Simulation summary

scalar-relativistic MP2 predicts that the Mo + Ru system (two neutral atoms in free space) (lowest electronic state found, head-on collision, by centre-of-mass energy) (remark: not checked against measurements; less sure, as one determinant describes the pair poorly) has a distance of closest approach r0 at E = 100 eV of 1.108 angstrom. scalar-relativistic PBE0 gives the Sn + Ba system (two neutral atoms in free space) (lowest electronic state found, head-on collision, by centre-of-mass energy) (remark: not checked against measurements) a distance of closest approach r0 at E = 1 eV of 2.346 angstrom, a distance of closest approach r0 at E = 3 eV of 2.172 angstrom, a distance of closest approach r0 at E = 10 eV of 1.911 angstrom, a distance of closest approach r0 at E = 30 eV of 1.627 angstrom, a distance of closest approach r0 at E = 100 eV of 1.292 angstrom and a distance of closest approach r0 at E = 300 eV of 1.011 angstrom. scalar-relativistic ωB97M-V gives the O + Zn system (two neutral atoms in free space) (lowest electronic state found, head-on collision, by centre-of-mass energy) (remark: not checked against measurements) a distance of closest approach r0 at E = 1000 eV of 0.3898 angstrom and a distance of closest approach r0 at E = 3000 eV of 0.2464 angstrom. scalar-relativistic r²SCAN predicts that the N + Zn system (two neutral atoms in free space) (lowest electronic state found, head-on collision, by centre-of-mass energy) (remark: not checked against measurements) has a distance of closest approach r0 at E = 1000 eV of 0.3755 angstrom and a distance of closest approach r0 at E = 3000 eV of 0.2321 angstrom.